a free-standing (100) film of 4 cation layers cut from body-centred tetragonal (P42/mnm) ZnO (indices in the a, b, c = 5.5, 5.5, 3.3 Å setting, adsorbate-free) was studied in r²SCAN+rVV10 (remark: not checked against measurements), where its in-plane surface stress τ in the direction of the 3.25 Å cell vector (positive in tension) equals -1.12 N/m, its diagonal component of the surface stress tensor perpendicular to the 3.25 Å lattice vector (tension taken as positive) equals -1.33 N/m and its shear surface stress abs(f12) (axis 1 along the 3.25 Å lattice vector) equals 0.00 N/m.

Within r2SCAN meta-GGA, CaPtCd (space group Pnma) (lattice parameters b < a < c) is found to have an a of 7.257 angstrom, a cell length b of 4.285 angstrom and a lattice constant c of 8.523 angstrom.

H at an interstitial site in amorphous In-Ga-Zn oxide (In:Ga:Zn = 3:1:1 at. ratio) (+1 charge, hydroxyl H on an O linked to In at 2.13, 2.21, 2.33 Å, next O at 1.36 Å from H) was studied in r2SCAN meta-GGA (remark: a learned potential made the glass; this method's wavenumbers just missed their lab check), where its harmonic O–H stretch wavenumber equals 2151 cm^-1, its bond length d(O-H) equals 1.050 angstrom and its Bader charge on H equals 0.63 e.

a shorted capacitor of wurtzite Al0.67Sc0.33N (0001) between Hf-ended HfN(111) electrodes (8 cation planes thick, ordered alloy with zigzag chains of the rarer cation, rock-salt HfN strained to fit the film, abrupt single-domain model) was studied in r²SCAN+rVV10 (remark: not checked against measurements; a band edge is near the Fermi level in r2SCAN+rVV10, so carriers may spill into the film), where its electric field in the film perpendicular to the interfaces (positive in the polarisation direction) equals -2.7 MV/cm.

Within DD-PBE0 on HSE06 geometries, the As_Zr defect in monoclinic ZrO₂ (charge -2, spin 1/2, about C1 symmetry, nucleus: Zr with 7 O at 2.06 to 2.28 Å, 3.16 Å from the atom with the most spin) (remark: this charge is never the stable one) is found to have a ⁹¹Zr quadrupole coupling constant CQ of -21.5 MHz and a ∫(ρ↑ − ρ↓) dV over the atom's Voronoi cell of 0.014 electrons.

the tetragonal P42/nmc phase of ZrO₂ with 6.25% Ge on cation sites, the dopants filling neighbouring cation planes one after another, planes normal to the polar phase's c axis (variable-cell relaxation to zero stress, Zr₃₀Ge₂O₆₄ supercell) was studied in DFT-LDA (remark: not checked against measurements), where its min(apc, bpc, cpc) equals 5.015 angstrom, its middle pseudocubic lattice parameter equals 5.041 angstrom and its length of the longest pseudocubic cell edge equals 5.090 angstrom.

The band of the bend of SiH bonded to three Si (10 modes per cell) at the reacting site before the step Si-H* + Hf(NEtMe)4 → Si-Hf(NEtMe)3* + HNEtMe on Si(111), with one H on each top Si atom (1.2 nm² cell) was studied in DFT (PBEsol) (remark: not checked against measurements; rough, from few k-points), where its per-cell infrared absorption intensity summed over x and y in the surface plane equals 3100 km/mol.

Within DFT (PBEsol), Zr₂Ga₃ (space group Fdd2) (at the r2SCAN equilibrium geometry, lattice constants ordered c < a < b) is found to have a mean Fermi velocity vF of 3.93 ×10⁵ m/s.

Within r²SCAN + SOC, Mg₅In₂ (space group Ibam) (at the r2SCAN equilibrium geometry, lattice constants ordered c < a < b) is found to have a mean Fermi velocity vF of 8.78 ×10⁵ m/s.

Within PBE0-D3(BJ)//ωB97X-D3(BJ), gaseous GaMe3(NCMe) (name: (acetonitrile)trimethylgallium) (remark: not checked against measurements) is found to have a vertical ionization potential of 8.34 eV, an adiabatic IP of 7.39 eV, an AEA of 0.27 eV and an anion vertical electron detachment energy (VEDE) of 1.81 eV.

The reaction N-H* + HfCp(NMe2)3 → N-Hf(C5H5)(NMe2)2* + HNMe2 (HfCp(NMe2)3 = (cyclopentadienyl)tris(dimethylamido)hafnium) at a full inhibitor layer of hexafluoroacetylacetone (enol) (bound by Hhfac + NH2* → C5HO2F6* + NH3; 1.7 per nm²) on amorphous Si3N4 with 4.3 NH2 and 4.3 NH per nm² (1.16 nm² cell, gas at 10 Pa) was studied in transition-state theory on rev-vdW-DF2//r²SCAN+rVV10 (remark: not checked against measurements; a spectator ligand has slipped on or left its metal; an unconfirmed saddle; its edge-sharing tetrahedra may be unusually reactive; one patch of a glass that a learned potential made; the separated products may be too high; the slab has a lower form; with estimated vibrations), where its lg(r_net / s⁻¹) per site, competing pathways excluded, T = 150 °C equals -26.2, its lg(r_net / s⁻¹) per site, competing pathways excluded, T = 250 °C equals -22.0 and its lg(r_net / s⁻¹) per site, competing pathways excluded, T = 350 °C equals -19.2.

The recoil ejection of Cl from the surface of amorphous HfO2 with 6.7 OH per nm², then modified (OH replaced by Cl: 0.8 per nm²) (outermost Cl atom with 1 Cl-Hf bond to the surface, 6.414 eV recoil along the outward surface normal, 1.19 nm² cell, 0 K, single trajectory) was studied in r²SCAN molecular dynamics (remark: the fragment may still share charge with the slab where its flight was stopped; a learned potential made the glass), where its outward z-displacement of Cl at time 8.8 fs equals 0.51 angstrom, its outward z-displacement of Cl at time 17.8 fs equals 1.00 angstrom, its outward z-displacement of Cl at time 28.3 fs equals 1.52 angstrom, its outward z-displacement of Cl at time 38.8 fs equals 2.00 angstrom and its outward z-displacement of Cl at time 50.8 fs equals 2.51 angstrom.